Simulation summary

Compound & Space group & System & Method & Median MFP of heat-carrying phonons [nm] & Median group speed of heat-conducting phonon modes [km/s] & Median phonon lifetime (heat-carrying modes) [ps] \\
\hline
Sm2OS2 & P21/c & at 600 K & r2SCAN & 18 & 2.3 & 7.2 \\
VP2O7 & P21 & at 600 K & r²SCAN+U & 3.1 & 2.8 & 1.2 \\
GaCrMoO6 & P42nm & at 300 K & r²SCAN+U & 34 & 4.1 & 6.3 \\
BaCrF5 & P212121 & at 600 K & r²SCAN+U & 4.3 & 2.1 & 2.0 \\
SrAl2C2 & P-3m1 & at 600 K & r2SCAN & 25 & 4.1 & 6.7 \\
La2HfSe5 & Pnma & at 600 K & r2SCAN & 7.1 & 1.9 & 3.4 \\
Mg2OS & Pmmn & at 300 K & r2SCAN & 11 & 3.8 & 3.1 \\
palladium phosphide sulfide & Pbcn & at 600 K & r²SCAN+rVV10 & 87 & 3.3 & 21 \\
AgMgInSe3 & Cm & at 300 K & r²SCAN+rVV10 & 12 & 1.6 & 8.4 \\
MnB2O4 & C2/c & at 300 K & r²SCAN+U & 16 & 4.0 & 4.0 \\
RbErZnTe3 & Cmcm & at 300 K & r²SCAN+rVV10 & 17 & 1.4 & 11 \\
iron orthogermanate & I41/a & at 300 K & r²SCAN+U & 45 & 3.4 & 13 \\